compound & system & method & remark & ΔW_sep per solute atom (Rice-Wang), solute on the Cu fracture surface, negative for embrittlement [eV] \\
\hline
lead at the coincidence-lattice interface of copper (111) with the (0001) face of β-phase Si3N4 & one impurity atom per 0.50 nm², near-coincidence match of 9:1 surface cells, in-plane rotation 0°, misfit accommodated by straining Si3N4 -0.3% and -0.3% & PBEsol & the same calculation in r2SCAN missed its lab check; an idealized interface, with no sites tried inside the Si3N4; the conductor would break within itself first; the fracture surfaces are metastable & -1.72 \\